Simulation summary

Compound & Case & Method & Remark & Result \\
\hline
decomposition of CH$_3$CH$_2$OH* to CH$_2$CH$_2$OH* + H* on the (0001) surface of ruthenium precovered with ethylbenzene at 1.3 molecules per square nanometer & 1.59 nm² cell, PhEt: ethylbenzene & harmonic transition-state theory on RPBE//rev-vdW-DF2 & the reactant is unbound in this method, so this means little & log10 of the rate constant of the forward reaction in s⁻¹ at 200 °C -0.8; log10 of the rate constant of the forward reaction in s⁻¹ at 300 °C 1.5; log10 of the rate constant of the forward reaction in s⁻¹ at 400 °C 3.1 \\
breakdown of COOH already adsorbed on iridium (111) into CO* and OH* & - & harmonic transition-state theory on RPBE//rev-vdW-DF2 & - & log10 of the rate constant of the forward reaction in s⁻¹ at 200 °C 9.3; log10 of the rate constant of the forward reaction in s⁻¹ at 300 °C 10.0; log10 of the rate constant of the forward reaction in s⁻¹ at 400 °C 10.5; log10 of the reverse rate constant in s⁻¹ at 300 °C, per site at unit coverages 6.1 \\